DFT results

## TiPt₃Al₂ (Pmmm)
r2SCAN results
NN Pt–Al separation: 2.61 Å
nearest-neighbour spacing d(Ti–Ti): 2.76 Å

## Na₆CdBr₂Cl₆ (Fm3̄m)
r2SCAN+rVV10 results
V_zz(Cl): 4.05 ×10²¹ V/m²
η of the EFG at Cl: 0.00
Cl quadrupolar coupling constant C_Q (absolute value): 8.00 MHz
position of the highest-frequency peak in the chlorine NQR spectrum: 4.00 MHz